DFT results

r²SCAN run on excess W atom in non-crystalline Si3N4, net charge +3, Fermi energy at midgap, cell average over ground-state sites (remark: not checked against measurements; a learned potential made the glass; the guest binds to a flaw of the glass in some cells; the glass settled further in some cells) finished: solution energy (against bulk W) = 5.24 eV, solution energy (against a free W atom) = -2.69 eV
HSE06 on r2SCAN geometries run on extra Y atom in amorphous sp²-bonded BN, net charge +3, Fermi energy at midgap, cell average over ground-state sites (remark: not checked against measurements; the glass is a bond-switching model; the glass settled further in some cells) finished: solution energy (against a free Y atom) = -4.98 eV
DD-PBE0 on r2SCAN geometries run on an extra W atom in amorphous Ga2O3, charge +5, Fermi level at mid-gap, mean over cells' lowest sites (remark: not checked against measurements; a learned potential made the glass; charge or spin leaves the guest in some cells) finished: solution energy (against a free W atom) = -11.47 eV
r2SCAN+rVV10 on rescaled r2SCAN geometries run on Mo2C (Pbcn, No. 60), O_i, energetically most favorable site, O supplied by H2O precursor, H2 given off (remark: not checked against measurements; the lowest interstitial has a host atom off its site, which may take a high barrier to reach; in the undisturbed crystal it would dissolve less, bind to vacancies more strongly and perhaps move faster) finished: solution energy (without zero-point energy) = 1.94 eV, solution energy (with zero-point energy from r2SCAN) = 1.75 eV
PBEsol on rescaled r2SCAN geometries run on TaTiN2 (I4_1/amd, No. 141), one O atom captured by the Ti monovacancy, O next to 1 Ti and 2 Ta and 3 N, including the vacancy's formation, O taken from H2O with release of H2, removed Ti referred to the pure element (remark: not checked against measurements; the real crystal is probably full of vacancies, unlike this ideal one) finished: solution energy (without zero-point energy) = 4.87 eV, solution energy (with zero-point energy from r2SCAN) = 4.69 eV
PBEsol on r2SCAN geometries run on RuSi (Pm-3m, No. 221), Ir_Ru (remark: not checked against measurements) finished: solution energy (against bulk Ir and bulk Ru) = 0.50 eV
PBEsol on r2SCAN geometries run on Pd2Si (P-62m, No. 189), K_Pd, lowest-energy inequivalent site (remark: not checked against measurements) finished: solution energy (against bulk K and bulk Pd) = 2.97 eV
PBEsol on r2SCAN geometries run on AlTi2N (P6_3/mmc, No. 194), Ir_i (remark: not checked against measurements) finished: solution energy (against bulk Ir) = 0.96 eV
DD-PBE0 on r2SCAN geometries run on extra Ir in BPSG doped at 3 B and 2 P per 14 Si, net charge +1, Fermi energy at midgap, cell average over ground-state sites (remark: not checked against measurements; the glass is a bond-switching model) finished: solution energy (against a free Ir atom) = -2.19 eV
r²SCAN run on AlRu (Pm-3m, No. 221), one Br atom captured by the Al monovacancy, Br with 8 Ru and 6 Al neighbors, including Al vacancy formation, chemical potentials from gaseous Br2 for Br and the pure element for Al (remark: not checked against measurements) finished: solution energy (without zero-point energy) = 4.31 eV, solution energy (with zero-point energy) = 4.34 eV
r²SCAN run on ZrB2 (P6/mmm, No. 191), Be_i (remark: not checked against measurements; may not be converged with the cell's size; it pushes an atom of B off its site) finished: solution energy (against bulk Be) = 5.78 eV
r2SCAN on r2SCAN+rVV10 geometries run on non-crystalline Na2Si2O5, one He atom, at the minimum-energy site of one simulation cell, centre 2.67 Å from the closest atom of the guest-free glass, closest contact He···Na = 2.67 Å (remark: not checked against measurements; a learned potential made the glass) finished: solution energy (from the free gas, negative if bound) = 0.03 eV
RPBE on r2SCAN geometries run on an extra Zn atom in amorphous Hf41Si11N48, relaxed from the largest voids, mean over sites (remark: not checked against measurements; a learned potential made the glass) finished: solution energy (against bulk Zn) = 0.93 eV
r²SCAN run on VN (P-6m2), interstitial F, most stable site, F next to 3 V and 6 N, F taken from F2 gas (remark: not checked against measurements) finished: solution energy (without zero-point energy) = 1.92 eV, solution energy (with zero-point energy) = 2.01 eV
RPBE on rescaled r2SCAN geometries run on TiSi2 (Cmcm), I trapped at a vacancy of Ti, I next to 10 Si and 3 Ti, one Si atom moved from its own site to a site of Ti, including the vacancy's formation, I taken from HI with release of H2, removed Ti referred to the pure element (remark: not checked against measurements) finished: solution energy (without zero-point energy) = 7.97 eV, solution energy (with zero-point energy from r2SCAN) = 8.00 eV
optB86b-vdW on r2SCAN geometries run on RhSi (Pnma, No. 62), Ru_i (remark: not checked against measurements; it pushes an atom of Rh off its site) finished: solution energy (against bulk Ru) = 2.95 eV
optB86b-vdW on r2SCAN geometries run on TaN (P-6m2, No. 187), Zn_N (remark: not checked against measurements; may not be converged with the cell's size) finished: solution energy (against bulk Zn and N2) = 9.26 eV
PBEsol on r2SCAN geometries run on AlSc (Pm-3m, No. 221), Pd_Sc (remark: not checked against measurements; may not be converged with the cell's size) finished: solution energy (against bulk Pd and bulk Sc) = -0.48 eV
r²SCAN run on Ti2CN (I41/amd), interstitial Cl, most stable site, Cl takes a site of C and pushes that atom out, Cl next to 6 Ti and 8 N and 1 C, host C displaced off the lattice sites, Cl taken from HCl with release of H2 (remark: not checked against measurements; the lowest interstitial has a host atom off its site, which may take a high barrier to reach; in the undisturbed crystal it would dissolve less, bind to vacancies much more strongly and perhaps move faster; the small cell strains the interstitial, raising its energy) finished: solution energy (without zero-point energy) = 7.61 eV, solution energy (with zero-point energy) = 7.63 eV
r²SCAN run on Mo2N (I4_1/amd, No. 141), Ge_N (remark: not checked against measurements; the host's order may not be its lowest; the perfect host can distort, which makes this less sure; the ideal crystal is unstable in this method) finished: solution energy (against bulk Ge and N2) = 4.75 eV
r2SCAN on r2SCAN+rVV10 geometries run on non-crystalline SnO2, one H2 molecule, at the minimum-energy site of one simulation cell, centre 1.55 Å from the closest atom of the guest-free glass, closest contact H···O = 2.14 Å (remark: not checked against measurements; a learned potential made the glass; bonds of the glass change; for the intact gas, which may also react with the glass) finished: solution energy (from the free gas, negative if bound) = 0.33 eV
RPBE on r2SCAN geometries run on NbN (P-6m2, No. 187), Au_Nb, chemical potentials bounded by the elemental phases or spontaneous vacancy formation, competing compounds not considered (remark: not checked against measurements) finished: solution energy (Nb-rich, Au from bulk Au) = 5.19 eV, solution energy (N-rich, Au from bulk Au) = 3.28 eV
RPBE on r2SCAN geometries run on Au (Fm-3m), Sb on Au's site (remark: not checked against measurements) finished: solution energy (against bulk Sb) = 0.43 eV
PBEsol on r2SCAN geometries run on excess Ta atom in non-crystalline Ru80P20, seeded in the largest open-volume sites and relaxed, site-averaged (remark: not checked against measurements; a learned potential made the glass) finished: solution energy (against bulk Ta) = -0.29 eV
HSE06 on r2SCAN geometries run on an extra Ir atom in amorphous Si4O5N2, charge +2, Fermi level at mid-gap, mean over cells' lowest sites (remark: not checked against measurements; a learned potential made the glass) finished: solution energy (against a free Ir atom) = -0.89 eV
HSE06 on r2SCAN geometries run on excess Sn atom in non-crystalline Ta3N5, net charge +3, Fermi energy at midgap, cell average over ground-state sites (remark: not checked against measurements; a learned potential made the glass; charge or spin leaves the guest in some cells; an electronic state is unsure) finished: solution energy (against a free Sn atom) = -4.15 eV
r2SCAN on r2SCAN+rVV10 geometries run on non-crystalline GeSe2, one HCl molecule, at the minimum-energy site of one simulation cell, centre 3.51 Å from the closest atom of the guest-free glass, closest contact H···Se = 2.40 Å (remark: not checked against measurements; a learned potential made the glass) finished: solution energy (from the free gas, negative if bound) = -0.23 eV
r²SCAN run on NiSi2 (Fm-3m, No. 225), Pd_i (remark: not checked against measurements; it pushes an atom of Ni off its site) finished: solution energy (against bulk Pd) = 1.78 eV
PBEsol on r2SCAN geometries run on Mo3Si (Pm-3n, No. 223), Pt_Mo, chemical potentials bounded by the elemental phases or spontaneous vacancy formation, competing compounds not considered (remark: not checked against measurements) finished: solution energy (Mo-rich, Pt from bulk Pt) = 1.27 eV, solution energy (Si-rich, Pt from bulk Pt) = 0.78 eV
RPBE on r2SCAN geometries run on TiN (Fm-3m, No. 225), Be_N (remark: not checked against measurements) finished: solution energy (against bulk Be and N2) = 4.25 eV
optB86b-vdW on r2SCAN geometries run on ZrC (Fm-3m), Sb on Zr's site (remark: not checked against measurements) finished: solution energy (against bulk Sb and bulk Zr) = 6.58 eV
RPBE on r2SCAN geometries run on AlOs (Pm-3m, No. 221), Ca_Os (remark: not checked against measurements) finished: solution energy (against bulk Ca and bulk Os) = 2.31 eV